Calculated properties

Compound  System  Method  Remark  Thermodynamic transition level ε(+4/+2) relative to the valence band maximum of amorphous InGaZnO4 [eV]
missing O atom with 2 H atoms added, near the boundary of amorphous Al2O3 on amorphous InGaZnO4  distance from interface 1 into the amorphous Al2O3: 5.1 Å  HISS  one site in one model; the passivant doesn't stay bonded at the defect; the same calculation in HSE06 missed its lab check  2.72